Computed values

r2SCAN meta-GGA gives Al4 Ge2 Pt1 Sc1 (space group R-3m, #166) a 3d-projected electron count per Sc site in the occupied bands of 1.7, an occupied Sc 3d band center relative to the Fermi level of -2.45 eV, a 5d-projected electron count per Pt site in the occupied bands of 9.0, an occupied Pt 5d band center relative to the Fermi level of -4.92 eV, a 3p-projected electron count per Al site in the occupied bands of 2.0 and an occupied Al 3p band center relative to the Fermi level of -4.39 eV.
r2SCAN meta-GGA gives C1 N2 S3 Sc6 (space group C2/m, #12) a 3d-projected electron count per Sc site in the occupied bands of 1.6, an occupied Sc 3d band center relative to the Fermi level of -3.58 eV, a 2p-projected electron count per C site in the occupied bands of 3.5, an occupied C 2p band center relative to the Fermi level of -2.69 eV, a 2p-projected electron count per N site in the occupied bands of 4.3 and an occupied N 2p band center relative to the Fermi level of -4.10 eV.
r2SCAN meta-GGA gives Au4 Bi3 Ga2 (space group C2/m, #12) a 6s-projected electron count per Bi site in the occupied bands of 1.9, an occupied Bi 6s band center relative to the Fermi level of -10.91 eV, a 6p-projected electron count per Bi site in the occupied bands of 3.1 and an occupied Bi 6p band center relative to the Fermi level of -3.18 eV.
r2SCAN meta-GGA predicts that NaCl-type CeN has a 5d-projected electron count per Ce site in the occupied bands of 1.6, an occupied Ce 5d band center relative to the Fermi level of -2.72 eV, a 4f-projected electron count per Ce site in the occupied bands of 1.0, an occupied Ce 4f band center relative to the Fermi level of -0.96 eV, a 2p-projected electron count per N site in the occupied bands of 3.9 and an occupied N 2p band center relative to the Fermi level of -2.86 eV.